Calculated properties

Calculations on trigonal Zr$_6$N (P-31m) with the RPA on formation and cohesion (on r2SCAN's orbitals) (remark: from hcp Zr) yield a RPA-calculated E$_{form}$ of -0.54 eV per atom.
Calculations on orthorhombic Nb$_2$HfC$_2$ (Immm) with the RPA on formation and cohesion (on r2SCAN's orbitals) yield a RPA-calculated E$_{form}$ of -0.73 eV per atom and an E$_{coh}$ (RPA) of 7.62 eV per atom.